First-principles data

| crystal | symmetry | case | method | remark | principal component of A(¹⁴N) with the smallest absolute value [MHz] | ¹⁴N principal hyperfine coupling constant (middle by magnitude) [MHz] | A(¹⁴N) principal value (largest in magnitude) [MHz] | core polarisation term of the ¹⁴N isotropic HFCC [MHz] |
|---|---|---|---|---|---|---|---|---|
| h-boron nitride | P6₃/mmc, #194 | nitrogen-site carbon neighboring boron-site silicon (C_N–Si_B), at the measured lattice, charge +1, spin 1/2, about Cs symmetry, nucleus: N with 3 B at 1.43 to 1.46 Å, 2.47 Å from the atom with the most spin, mean of 2 alike | HSE06 | - | 0.67 | 1.12 | 6.51 | -1.83 |
| alpha-alumina | R3̄c, #167 | oxygen-site nitrogen neighboring aluminum-site silicon (N_O–Si_Al), charge -1, spin 1/2, about C1 symmetry, nucleus: N with 1 Si at 1.68 Å and 3 Al at 1.85 to 1.96 Å, part of the defect, 1.68 Å from the atom with the most spin | HSE06 | this charge is never the stable one | 17.9 | 18.0 | 25.2 | -1.70 |
| wurtzite AlN | P63mc | interstitial N next to interstitial N, charge -1, spin 1/2, about C1 symmetry, nucleus: N with 2 N at 1.33 to 1.43 Å and 2 Al at 1.80 to 2.04 Å, part of the defect, 1.33 Å from the atom with the most spin | HSE06 | - | -6.05 | -6.98 | 30.9 | -11.8 |
| silicon-I | - | sulfur at a substitutional site neighboring a nitrogen interstitial defect (S_Si–Nᵢ), charge 0, spin 1/2, about Cs symmetry, nucleus: N with 3 Si at 1.71 to 1.77 Å, part of the defect, 5.34 Å from the atom with the most spin | HSE06 | the cell is far too small for this state | 0.79 | 0.83 | 1.34 | -0.14 |
| wurtzite GaN | P63mc | Ca on Ga's site next to Sc on Ga's site, charge +1, spin 1, about Cs symmetry, nucleus: N with 4 Ga at 1.93 to 1.96 Å, 2.89 Å from the atom with the most spin, mean of 2 alike | HSE06 | - | 0.09 | 0.10 | 5.78 | -1.88 |
| β-silicon nitride | - | silicon-site aluminum neighboring silicon-site magnesium (Al_Si–Mg_Si), charge 0, spin 1/2, about C1 symmetry, nucleus: N with 2 Si at 1.65 to 1.66 Å and 1 Mg at 1.91 Å, 3.11 Å from the atom with the most spin | HSE06 | - | -0.09 | -0.22 | 5.77 | -1.89 |
| argutite (germanium dioxide) | - | oxygen-site nitrogen neighboring the oxygen vacancy (N_O–V_O), charge 0, spin 1/2, about C2v symmetry, nucleus: N with 3 Ge at 1.80 to 1.88 Å, part of the defect, 4.37 Å from the atom with the most spin | HSE06 | this charge is never the stable one | 42.4 | 42.8 | 53.0 | -2.32 |
| zircon-type hafnium silicate | - | oxygen-site nitrogen neighboring silicon-site phosphorus (N_O–P_Si), charge -1, spin 1/2, about C1 symmetry, nucleus: N with 1 P at 1.56 Å and 2 Hf at 2.10 to 2.20 Å, part of the defect, 4.35 Å from the atom with the most spin | HSE06 | this charge is never the stable one | 0.84 | 0.88 | 1.10 | 0.02 |
| sinoite (disilicon dinitride oxide) | - | oxygen-site fluorine neighboring oxygen-site fluorine (F_O–F_O), charge -1, spin 1/2, about Cs symmetry, nucleus: N with 3 Si at 1.72 to 1.77 Å, 1.77 Å from the atom with the most spin, mean of 2 alike | HSE06 | this charge is never the stable one | 16.0 | 16.2 | 21.1 | -1.11 |
| m-hafnium oxide | - | oxygen-site nitrogen neighboring hafnium-site titanium (N_O–Ti_Hf), charge 0, spin 1/2, on the O site with 3 Hf at a mean 2.08 Å, about C1 symmetry, nucleus: N with 1 Ti at 1.95 Å and 2 Hf at 2.16 to 2.22 Å, part of the defect and with the most spin | HSE06 | this charge is never the stable one | -17.0 | -17.3 | 91.7 | -37.7 |